DFT results

We ran r²SCAN on Bᵢ migration in Mo₂C in Pbcn (at the highest saddle for diffusion within the (010) plane, B next to 1 C, host C displaced off the lattice sites) and found that its net Bader charge of boron is -0.42 e and its boron atomic volume V from Bader partitioning is 7.6 Å³.

We ran r²SCAN on the (B_N + Mg_B) complex in h-BN in P6₃/mmc (at the measured lattice, charge +1) (remark: the vacancy's electrons may be shared out unevenly) and found that its Bader effective charge of an individual B atom at a distance of 2.9 Å from the defect center is 2.18 e, its 2-atom average of the N net atomic charge (Bader) at 3.0 Å from the defect center is -2.26 e, its 2-atom average of the B net atomic charge (Bader) at 3.5 Å from the defect center is 2.20 e and its Bader effective charge of an individual N atom at a distance of 3.6 Å from the defect center is -2.24 e.

When a B atom (bonded to 3 Cl, and to O of the surface) of intact adsorbed BCl3 on clean m-HfO₂(001) (coverage 0.95 per nm²) is calculated with r2SCAN on r2SCAN+rVV10 geometries (remark: the surface is metastable, as it has a lower form; at best metastable, as a reacted form is lower; a bond of the surface opens), the ground-state partial charge on B from Bader analysis is 2.12 e, the Q_Bader of B (final state, incl. core-hole charge) is 1.08 e and the core-hole-induced increase in the adsorbate's Bader electron count (overestimates CT) is 0.52.